Formula & Case & Method & Result \\
\hline
Si0.5Ge0.5(100)-(2×1), with one H on each dimer atom, then modified (H replaced by Cl: 6.5 per nm²) & recoil ejection of GeCl from the surface, kick along the outward normal to the group GeCl as a whole, which has 3 Ge-Si bonds to the surface and whose Ge lies 2.09 Å below the highest atom, 1.22 nm² cell at 0 K, one trajectory after a recoil of 7.902 eV & r²SCAN molecular dynamics & force on the GeCl group directed back towards the surface at 163.43 fs 0.78 eV/Å; force on the GeCl group directed back towards the surface at 211.13 fs 0.49 eV/Å \\
initially bare Ge(100), with buckled dimers (p(2×2)), then modified (added HCl: 3.1 per nm²) & recoil ejection of GeCl from the surface, kick along the outward normal to the group GeCl as a whole, which has 3 Ge-Ge bonds to the surface and whose Ge lies 2.03 Å below the highest atom, 1.28 nm² cell at 0 K, one trajectory after a recoil of 6.964 eV & r²SCAN molecular dynamics & force on the GeCl group directed back towards the surface at 161.39 fs 0.74 eV/Å; force on the GeCl group directed back towards the surface at 200.99 fs 0.38 eV/Å; force on the GeCl group directed back towards the surface at 247.19 fs 0.20 eV/Å \\